First-principles data

Al2O3 on As-terminated In0.5Ga0.5As(001), Al atom (bonded to 1 F at 1.70 Å and 4 O at 1.82 to 2.03 Å; bonded to the added F; 2.3 Å into the amorphous Al2O3 from the interface) at an As dangling bond (backed by one As, one Ga and one In) with added F (charge -2; at the interface) in a stack by HSE (remark: one small model of the interface; the alloy is an ordered stand-in; the passivant doesn't stay bonded at the defect; the defect has rebonded away from its first site) => intrinsic-atomic-orbital (IAO) charge of Al (ground state) 1.37 e
gas-phase reaction SiHCl₃ + HBr → SiBrCl₃ + H₂ by PBE0-D3(BJ)//ωB97X-D3(BJ) => reaction enthalpy at 298 K -68.4 kJ/mol